DFT results

crystal  system  theory  vibrational zero-point energy [eV]
gaseous Sb(NCO)3  name: tris(isocyanato)antimony  ωB97X-D3(BJ)  1.097